Computed values

1. NbSnSe2Te2, freestanding sheet, +1.2% biaxial strain in its plane: MS2 (remark: doubtful) vacuum work function 5.05 eV
2. TiSnTaS6, sheet: SCAN (remark: doubtful) vacuum work function 5.77 eV
3. manganese sulfide, freestanding sheet: PBEsol vacuum work function 4.88 eV
4. GeSc2Te4, freestanding sheet: PBEsol vacuum work function 4.91 eV
5. NbWS2Se2, sheet, +0.75% biaxial strain in its plane: PBEsol (remark: doubtful) vacuum work function 5.83 eV
6. In2Te2S, freestanding sheet: HSEsol (remark: doubtful: this k-mesh is coarse for a metal) vacuum work function 5.60 eV
7. ordered Zr0.5Ti0.5Se2, freestanding sheet, -0.5% biaxial strain in its plane: LDA vacuum work function 5.55 eV
8. GaSbSe3, freestanding sheet, +1% biaxial strain in its plane: LDA vacuum work function 4.42 eV
9. MoSnS2Se2, freestanding sheet: rev-vdW-DF2 vacuum work function 5.50 eV
10. TiSe2, sheet: PBE (remark: doubtful) vacuum work function 5.41 eV
11. YCI, freestanding sheet, +4.5% uniaxial strain in its plane, at right angles to a shortest lattice vector: PBEsol vacuum work function 4.51 eV
12. VTe2, sheet, +3% biaxial strain in its plane: PBEsol vacuum work function 4.70 eV